When Ta₂Ir₅Co (#38) (+1% biaxial strain in the (001) plane) is calculated with r2SCAN-L, the density of states within about 0.2 eV of the Fermi level is 0.485 states/eV per atom.
When HfSc2Ga4 (Immm) (on the lattice of HfTi2Ga4) is calculated with DFT-PBEsol, the density of states within about 0.2 eV of the Fermi level is 0.824 states/eV per atom.